Q: What does r2SCAN on HSE06 geometries give for the Si_i defect in 3C-silicon carbide (3C polytype, charge +1, spin 1/2, about Cs symmetry, nucleus: C with 4 Si at 1.89 to 1.91 Å, 2.68 Å from the atom with the most spin, mean of 2 alike) (remark: this charge is never the stable one; the state is in doubt; in a test radical the isotropic part was over 25% off the all-electron value)?
A: The A_iso(¹³C) is 25.2 MHz and the b(¹³C) (where A∥ = a + 2b) is 3.80 MHz.